Computed values

Formula & System & Method & Remark & Fermi contact term for ¹¹⁵In [MHz] & Principal ¹¹⁵In hyperfine coupling constant of least magnitude [MHz] & ¹¹⁵In hyperfine coupling tensor principal component (intermediate in magnitude) [MHz] & Principal hyperfine parameter A$_{ii}$ of ¹¹⁵In (largest in magnitude) [MHz] \\
\hline
reduced-density amorphous InGaZnO$_{4}$ (ρ = 4.75 g cm⁻³) & In atom (neighbours O at 2.07, 2.15 and 2.23 Å; nearest metal Zn at 3.19 Å; 2.91 Å from the defect) with the most spin in its sphere at an O vacancy holding one H (charge 0; as H on metal; the missing O was bonded to 2 In, 1 Ga and 1 Zn; nearest metals Zn at 2.0 Å, Ga at 2.2 Å, In at 2.6 Å, In at 2.9 Å and Ga at 3.2 Å) & LAK on r2SCAN geometries & not checked against measurements; a learned potential made the glass; the isotropic part lacks core polarization; this form is never the stable one in HSE06 & 7085 & 6993 & 6996 & 7264 \\